Simulation summary

When SrIrO3 (Cmcm) is calculated with r²SCAN, the magnetisation is 0.00 T and the lead of parallel spins over the best other order is -7 meV per magnetic atom.
When tetragonal Mg₄RhZn intermetallic (I422) is calculated with r2SCAN-L, the magnetisation is 0.00 T and the size of the spin polarisation at Fermi level is 0.00 %.
When monoclinic Li₂Ni₁₉O₃₂Si₆ (C2/m) is calculated with r²SCAN, the magnetisation is 0.04 T.